Electron carriers in GaAgOS [P2_1/c] was studied in HSE06 + spin-orbit coupling, where its Seebeck coefficient α for a doping density of 1e+18/cm³ at 900 K equals -492 μV/K, its Seebeck coefficient α for a doping density of 1e+19/cm³ at 900 K equals -297 μV/K and its Seebeck coefficient α for a doping density of 1e+20/cm³ at 900 K equals -131 μV/K.